Crystal; Case; Theory; Remark; Energy relative to AbCaB CaBcA stacking [meV per unit cell]; van der Waals gap (distance between facing atomic planes) [angstrom]
parallel bilayer of Bi2Se3 with its upper layer shifted 5/6 of the cell's long diagonal from AbCaB BcAbC stacking; sites lettered from the bottom, anions in capitals, AbCaB CaBcA is at 1/3; r2SCAN+rVV10; not checked against measurements; 78.63; 3.396